Calculated properties

rev-vdW-DF2 predicts that (3-dimethylaminopropyl)dimethylindium adsorbed on bare Cu(111) (coverage 1.14 per nm², reacted: split into InC6H15N (on Cu) and CH3 (on Cu), 1 In-C and 1 In-N bonds opened) (remark: the same calculation in r2SCAN+rVV10 missed its lab check; other products may be lower) has a reactive adsorption energy from the gas (negative if exothermic) of -1.38 eV. r2SCAN-D4//ωB97X-D3(BJ) gives the gas-phase dissociative electron attachment e⁻ + RuCpCl(CO)2 → RuCpCl(CO)⁻ + CO (remark: not checked against measurements) a thermochemical threshold energy at 0 K of -0.05 eV. ωB97M-V//ωB97X-D3(BJ) gives the gas-phase dissociation TeCl(OEt)⁺ → TeCl + OEt⁺ (rearranged) (remark: not checked against measurements) a dissociation energy at 0 K of 0.18 eV. r2SCAN+rVV10 predicts that Si0.5Ge0.5(100)-(2×1), with one H on each dimer atom, after replacing 1.6 H per nm² by F (surface area of 1.23 nm² per cell) (remark: one random arrangement of the alloy) has a number of broken back bonds in the cell of 0.0. PBEsol gives Ge randomly substituted for Si in tungsten silicide (WSi2) in No. 139 (Si-site fraction 18%, overall site fraction 12.2/100) a root-mean-square displacement of the atoms from their lattice sites of 0.03 Å and a largest principal strain against the perfect crystal at equal volume (in any cell, uncertain by up to 2 points) of 0.2 %. CCSD(T)//ωB97X-D3(BJ) predicts that the gas-phase dissociative ionization e⁻ + MoMeCl3 → MoCl3⁺ + CH3 + 2 e⁻ (remark: not checked against measurements) has a thermochemical threshold energy at 0 K of 11.23 eV. HSE06 (partly with r2SCAN force constants) + T-matrix and Boltzmann transport gives substitutional Sn on the Sb site (Sn_Sb) in aluminium antimonide (AlSb) (charge -1, defect conc. 1E20 cm-3, w/o free-carrier scattering) (remark: the same calculation in r2SCAN missed its lab check on dopants that give free carriers; the defect's scattering is probably a little low; the change in the bonds probably reaches beyond the atoms calculated) a mean phonon-defect scattering rate from the force-constant change alone (0.5 THz) of 0.0044 ns⁻¹, a mean phonon-defect scattering rate from the force-constant change alone (1 THz) of 0.084 ns⁻¹, a mean phonon-defect scattering rate from the force-constant change alone (1.5 THz) of 1.2 ns⁻¹, a mean phonon-defect scattering rate from the force-constant change alone (2 THz) of 14 ns⁻¹ and a mean phonon-defect scattering rate from the force-constant change alone (3 THz) of 15 ns⁻¹. r2SCAN+rVV10 predicts that initially bare NiAl(110), after adsorbing 8.7 H per nm² (0.92 nm² cell) has a mean Bader charge before the modification (surface Al bonded to 1 H of the added atoms) of 1.51 e, a mean Bader charge after the modification (surface Al bonded to 1 H of the added atoms) of 1.80 e, a mean length of the intact back bonds to Ni before the modification (surface Al bonded to 1 H of the added atoms) of 2.508 Å and a mean length of the intact back bonds to Ni after the modification (surface Al bonded to 1 H of the added atoms) of 2.467 Å. transition-state theory on HSE06-D3(BJ)//r2SCAN+rVV10 predicts that the reaction O-H* + AlMe2Cl → O-AlMeCl* + CH4 (first ligand exchange) on α-cristobalite SiO2(101) surface with a single-silanol density of 4.9 nm⁻² (A = 1.63 nm² per surface cell) (remark: r2SCAN+rVV10 missed its lab check on barriers) has a log10 of the rate constant of crossing the barrier in s⁻¹ (from the adsorbed state, 100 °C) of 5.3, a log10 of the rate constant of crossing the barrier in s⁻¹ (from the adsorbed state, 200 °C) of 7.0, a log10 of the rate constant of crossing the barrier in s⁻¹ (from the adsorbed state, 300 °C) of 8.1 and a log10 of the rate constant of crossing the barrier in s⁻¹ (from the adsorbed state, 400 °C) of 8.9. HSE06 predicts that interstitial Ru in α-Al2O3 in R-3c (in the lowest form on its migration path) (remark: a rival form or path lies close; the supercell may bias an open shell's anisotropy; not checked against measurements) has a lowest principal value of the elastic dipole (positive if it expands the crystal) (charge +1, Fermi level at the valence band top) of 19.0 eV, a middle principal value of the elastic dipole (positive if it expands the crystal) (charge +1, Fermi level at the valence band top) of 21.2 eV and a highest principal value of the elastic dipole (positive if it expands the crystal) (charge +1, Fermi level at the valence band top) of 36.5 eV. r2SCAN predicts that scandium trialuminide (Al3Sc) in No. 221 (L12 structure, in shear on (111) along [11-2], other stresses relaxed) has a strain normal to the plane (at 21% shear strain) of 3.7 %, a strain normal to the plane (at 22.8% shear strain) of 4.1 % and a strain normal to the plane (at 24.5% shear strain) of 4.4 %. HSE06 ΔSCF on r2SCAN+rVV10 geometries gives an I atom (in H2ISi; bonded to Si, and to Si of the surface) of reacted SiH2I2 (split into H2ISi (on Si) and I (on Si)) on clean Si(100)-p(2×2) surface with asymmetric dimers (adsorbate coverage of 0.85 per nm²) (remark: its lab check passed, but had no case like this; other products may be lower) a core-level I 3d5/2 binding energy (from the vacuum level of the adsorbate-free surface, calibrated to one measured line) of 625.81 eV. r2SCAN+rVV10//rev-vdW-DF2 predicts that the reaction Zn(C2H5)* + MoO2F2* → Zn(C2H5)F* + MoO2F* on Mo(110) (remark: this method puts whole depositions too far uphill) has a reaction energy (each species adsorbed separately) of 0.04 eV. r2SCAN+rVV10 predicts that single Au atom on free-standing ML 1T-PtSe2 with a top-bottom Se vacancy pair at the shortest possible separation (at the top of the penetration barrier) has a distance from the sheet's mid-plane of 0.00 Å, a Bader charge of Au of -0.02 e, a shortest Au-Pt distance of 2.43 Å and a deformation energy of the sheet of 1.80 eV. rev-vdW-DF2 predicts that IrAl3 in P63/mmc (remark: not checked against measurements) has a harmonic free energy of formation at 200 °C of -0.635 eV/atom, a harmonic free energy of formation at 300 °C of -0.632 eV/atom and a harmonic free energy of formation at 400 °C of -0.629 eV/atom. DD-RSH-CAM gives interstitial C in wurtzite CdSe in P63mc a distance from the C atom to its nearest neighbour, Se (charge +4) of 1.85 Å, a distance from the C atom to its nearest neighbour, Se (charge +3) of 1.89 Å, a distance from the C atom to its nearest neighbour, Se (charge +1) of 1.74 Å and a distance from the C atom to its nearest neighbour, Se (charge 0) of 1.82 Å. ωB97M-V/C-PCM//B3LYP-D4 gives Si–O bond rupture on acid hydrolysis of Si(OH)F2-OH with H3O⁺ in aqueous medium (microsolvated by 3 extra waters, 1 mol/L etchant, associative route) (remark: this method missed its lab check; in ωB97M-V/SMD it lies below a neighboring minimum, so is no barrier from that side; probably too high, as the hydronium must stay beside the bond) a Gibbs energy of the second transition state relative to the separated reactants (H transfer, 25 °C) of 61.7 kJ/mol and a Gibbs energy of the third transition state relative to the separated reactants (H transfer, 25 °C) of 61.3 kJ/mol. PBE0-D3(BJ) gives the gas-phase reaction As(OEt)3 → As(OH)(OEt)2 + C2H4 (remark: not checked against measurements) an activation enthalpy at 298 K (one step) of 242.7 kJ/mol and an activation entropy at 298 K and 1 bar (one step) of -7 J/(mol K). PBEsol ΔSCF on r2SCAN+rVV10 geometries gives a Ru atom (bonded to 8 C, and to 3 Ru of the surface) of intact adsorbed RuCp2 on clean Ru(0001) surface (adsorbate coverage of 0.99 per nm²) (remark: not checked against measurements; partly dissociated, with a bond stretched by over 18%; at best metastable, as a reacted form is lower; less sure for a transition metal in a compound) a core-level Ru 3d5/2 binding-energy shift (relative to Ru bonded to 10 C in gaseous RuCp2, after adding the adsorbate-free surface's work function) of -0.61 eV. HSE06 on r2SCAN geometries gives an O atom (neighbours Ga at 1.82 Å (which has 4 O), Ga at 1.92 Å (5 O), Ga at 1.93 Å (6 O); 2.81 Å from the defect) at an O vacancy (charge +1; the missing O was bonded to 3 Ga; nearest metals Ga at 1.9 Å, Ga at 2.0 Å, Ga at 2.2 Å, Ga at 3.1 Å and Ga at 3.3 Å) in a-Ga2O3 (remark: not checked against measurements; a learned potential made the glass; this form is never the stable one in HSE06) an isotropic ¹⁷O hyperfine coupling of -42.4 MHz, a principal ¹⁷O hyperfine value (smallest in size) of -33.5 MHz, a principal ¹⁷O hyperfine value (middle in size) of -34.1 MHz and a principal ¹⁷O hyperfine value (largest in size) of -59.6 MHz. LDA predicts that an α-In2Se3-type monolayer of Ga2S3 (at -1% biaxial strain, relaxed from a polar start, fourfold metal below and sixfold above) (remark: not checked against measurements) has a valence band maximum relative to the vacuum above of -6.849 eV and a conduction band minimum relative to the vacuum above of -5.207 eV. ωB97X-D3(BJ) gives the homogeneous gas reaction in which Co(CO)3 oxidatively adds NH3 to afford CoH(NH2)(CO)3 (remark: a species has a lower, rearranged form) a N-H distance (broken bond, in the product) of 2.21 Å, a N-H Mayer bond order (broken bond, in the product) of 0.04, a Co-N distance (new bond in the product) of 1.83 Å, a Co-N Mayer bond order (new bond in the product) of 0.97, a Co-H distance (new bond in the product) of 1.46 Å and a Co-H Mayer bond order (new bond in the product) of 0.76. one-shot HSE06 on r2SCAN+rVV10 orbitals and geometries predicts that an isolated slab with 6 metal-atom layers built from bulk antipolar Pbca Hf0.5Zr0.5O2 in the (001) orientation (pristine surface, alternating planes of hafnium and zirconium, indexed using lattice parameters 10.0, 5.2 and 5.1 Å) (remark: not checked against measurements) has a surface energy (mean of both faces) of 1.7 J/m2, an energy relative to the bulk monoclinic (P21/c) phase of 532.1 meV per cation and an energy of the crystal that it was cut from relative to the bulk monoclinic (P21/c) phase of 55.1 meV per cation. HSE06 on r2SCAN+rVV10 geometries predicts that La_Zr at the 180° domain wall on (100) in polar orthorhombic ZrO2 (space group Pca2_1) (wall without tetragonal-mode reversal or polar-layer shift, moving with O kept inside its cation tetrahedron, one q = -1 defect per 51 Å² of wall, located at (0, 0, 0) in the non-polar parent cell) (remark: not checked against measurements; depends on the cell's width) has a barrier for the same area of wall without the defect of 0.210 eV. ωB97M-V/SMD//B3LYP-D4 gives the second transition state in the aqueous cleavage of the Si-O bond of Si(C2H5)(OH)2-OSiH3 (a cluster model of a low-k film or a silane's monolayer) by HF (3 further explicit waters, etchant at 1 mol/L, associative path; at this point: H transfer) a Si-O Wiberg bond order (bond to the leaving group) of 0.41, an intrinsic atomic orbital charge on the central Si of 1.82 e and an intrinsic atomic orbital charge on the leaving O of -0.93 e. transition-state theory on r2SCAN+rVV10 predicts that the reaction Ru(chd)(CO)3 → Ru(chd)(CO)2* + CO* (Ru(chd)(CO)3 = tricarbonyl(1,3-cyclohexadiene)ruthenium) at a full inhibitor layer of butylphosphonic acid (bound by BuPO3H2 → PC4H10O3* + ½ H2; 5.6 per nm²) on pristine (100) surface of TiN (1.78 nm² supercell, gas pressure 10 Pa) (remark: not checked against measurements; a surface atom is drawn up, over an unknown barrier; from a constrained structure, not a true saddle; its electronic state is in doubt; with estimated vibrations) has a log10 of the prefactor of the reaction from the adsorbed state in s⁻¹ (250 °C) of 11.3 and a log10 of the rate constant of the reaction from the adsorbed state in s⁻¹ (250 °C) of -72.2. CCSD(T)//ωB97X-D3(BJ) gives the gas-phase dissociative ionization e⁻ + SnMe(SiH3) → Sn(SiH3) + CH3⁺ + 2 e⁻ (remark: not checked against measurements) a thermochemical threshold energy at 0 K of 12.09 eV. PBEsol gives gallium mononitride (GaN) in No. 186 (wurtzite phase, under pure shear stress on the (10-10) plane in the [0001] direction) (remark: not checked against measurements; in r2SCAN an instability sets in before the peak) an engineering shear strain at the peak stress of 35 %. HSE06 gives substitutional Y on the Ti site (Y_Ti) in anatase titanium(IV) oxide in No. 141 (energetically preferred configuration in each charge state) (remark: not checked against measurements) a lowest principal value of the elastic dipole (positive if it expands the crystal) (charge -1, Fermi level at the valence band top) of 18.1 eV, a middle principal value of the elastic dipole (positive if it expands the crystal) (charge -1, Fermi level at the valence band top) of 21.5 eV and a highest principal value of the elastic dipole (positive if it expands the crystal) (charge -1, Fermi level at the valence band top) of 21.5 eV. r2SCAN+rVV10 predicts that an adatom of Hf on free-standing monolayer InSe has a most stable charge with Fermi level in mid gap of 0.00 e. r2SCAN with spin–orbit coupling + Boltzmann transport with a constant mean free path gives Pd5CdP in No. 123 (geometry optimized at the r²SCAN level) (remark: the same calculation in r2SCAN missed its lab check; the mean Hall coefficient's sign depends on the scattering that is assumed) an ordinary weak-field Hall coefficient at 295 K (negative if electron-like) (field along a) of 3.62 ×10⁻¹⁰ m³/C, an ordinary weak-field Hall coefficient at 295 K (negative if electron-like) (field along c) of -0.441 ×10⁻¹⁰ m³/C and an ordinary weak-field Hall coefficient at 295 K (negative if electron-like) (averaged over directions) of 2.26 ×10⁻¹⁰ m³/C. r2SCAN+rVV10//rev-vdW-DF2 gives O2 adsorbed on Ni(111) (remark: the same calculation in rev-vdW-DF2 missed its lab check on binding energies) a harmonic free energy of adsorption at 10 Pa (200 °C) of -0.62 eV, a harmonic free energy of adsorption at 10 Pa (300 °C) of -0.38 eV and a harmonic free energy of adsorption at 10 Pa (400 °C) of -0.13 eV.